bare Cu(111), C atom (bonded to O and 2 C, and to Cu of the surface; C-O 1.31 Å, C-C 1.40 to 1.53 Å, C-surface Cu 2.36 Å) of intact adsorbed hexafluoroacetylacetone (enol), coverage 1.14 per nm²; r²SCAN+rVV10; z − z(top heavy atom of the adsorbate-free surface) 2.3 Å
regular Hf-O bond near the interface of monoclinic HfO2(001) on amorphous SiO2, 0.3 Å into the monoclinic HfO2 from interface 1, total charge 0, reaction: Hf-O + HF → Hf-F + H-O; HSE06 (remark: one path at one site in one model; the bonds that change differ from those named; not checked against measurements); initial-state energy relative to the isolated neutral site and gas-phase HF -0.19 eV; transition-state energy relative to the isolated neutral site and gas-phase HF 0.14 eV; EFS − E(site⁰) − E(HF, gas) -0.26 eV
baddeleyite (zirconia), tantalum interstitial defect; DD-RSH-CAM (remark: a lower state may be missing; spin-orbit coupling matters here, and is left out; less sure for a partly filled d or f shell; this method missed its lab check); (4+/2+) charge transition level above the VBM 3.95 eV; (4+/2+) charge transition level below the CBM 2.34 eV; (2+/1+) charge transition level above the VBM 4.76 eV; (2+/1+) charge transition level below the CBM 1.53 eV
RbAu4In6 (P-6m2), r2SCAN structure; r²SCAN+SOC + Boltzmann transport with a constant mean free path (remark: the same calculation in r2SCAN missed its lab check); apparent carrier conc. n_Hall at 295 K (from magnitude of avg. RH) 1.81 ×10²² cm⁻³; 295 K Hall mobility per nm of MFP 1.85 cm2/V·s
aqueous species InCl5(H2O)²⁻, octahedral coordination, spin singlet; B3LYP-D4/C-PCM with no outer waters; length of the shortest In–Cl bond 2.514 Å; longest In–Cl bond length 2.559 Å; In–Ow bond distance 2.453 Å
gas-phase dissociation Si(CH2Ph)(OMe)3 → Si(CH2Ph)(OMe)2 + OCH3; B2GP-PLYP-D3(BJ)//ωB97X-D3(BJ) (remark: not checked against measurements); ΔE_diss(0 K) 5.22 eV
bcc W(100) under a monolayer of hexagonal BN, surface cell area 161 Å²; PBEsol + Boltzmann transport (remark: the same calculation in r2SCAN missed its lab check; the bare face reconstructs in this cell); diffusivity of surface scattering, 1 - p (0 if perfectly specular) 0.804; thickness-normalised excess resistivity Δρ·d for one surface of a thick film 13.91 μΩ cm nm
zinc-blende SiGe, hydrogen interstitial defect paired with boron on the germanium site, an ordered alloy, charge 0, atom: B with 1 H at 1.35 Å and 3 Si at 2.07 Å, part of the defect; r²SCAN ΔSCF (remark: such values missed their lab check, which had only other elements; one k-point can split like atoms by about 0.3 eV; less sure, as charge may have moved towards the hole); B 1s core-level shift with respect to B_Ge in the -1 charge state 0.86 eV; final-state relaxation contribution to the B 1s BE shift (reference: B on the Ge sublattice at charge -1) 0.01 eV
amorphous InGaZnO_x (In/Ga/Zn molar ratio 1/3/2), O atom (bonded to 1 In, 2 Ga and 1 Zn; 2.80 Å from the defect) at an O vacancy holding two H (charge +2; as one H on metal and a hydroxyl; the missing O was bonded to 1 Ga and 3 Zn; nearest metals Ga at 1.7 Å, Zn at 2.1 Å, Zn at 2.2 Å, Zn at 2.7 Å and Ga at 3.0 Å); r²SCAN (remark: not checked against measurements; a learned potential made the glass; includes a lasting rearrangement of the glass; without the cell's charged background, about 0.2 eV higher per unit of positive charge; with the core hole its sign may differ); initial-state contribution to the O 1s binding energy shift from the average over O atoms in the defect-free film 0.00 eV; initial-state O 1s core-level binding energy shift relative to the same atom in the defect-free structure -0.11 eV
a regular O atom near the interface of amorphous Al2O3 on amorphous InGa3Zn2O8, 0.3 Å into the amorphous InGa3Zn2O8 from interface 1, total charge +1, reaction: O-H → H on another O, sought towards the channel's middle; HSE06 + transition-state theory with a kT/h prefactor (remark: one path at one site in one model; not checked against measurements); log10(kf/s⁻¹) with zero-point energy correction at 125 °C 10.6; log10(kf/s⁻¹) with zero-point energy correction at 400 °C 11.8; log10 of the backward rate constant in s⁻¹, including ZPE correction, at 125 °C 5.9; log10 of the backward rate constant in s⁻¹, including ZPE correction, at 400 °C 9.0
gas-phase dissociation RuMe3⁺ → RuMe2 + CH3⁺; ωB97M-V//ωB97X-D3(BJ) (remark: not checked against measurements); dissociation energy at 0 K 4.73 eV
Ru(0001), with a quarter layer of O in hcp hollows (2×2), surface O atom (bonded to 3 Ru, and to Al of the adsorbate; 0.2 Å above the adsorbate-free surface's top heavy atom) beside reacted AlHMe2 (split into CH4Al (on O and Ru) and CH3 (on Ru)), coverage 0.99 per nm²; r²SCAN on r²SCAN+rVV10 geometries (remark: other products may be lower); Q_Bader of O (ground state) -1.19 e; O Bader charge (core-hole state, incl. hole charge) -0.82 e